Calculated properties

melt-quenched amorphous (ZnO)0.78(SiO2)0.22 | r2SCAN (remark: a learned potential made the glass) | static dielectric constant 10.5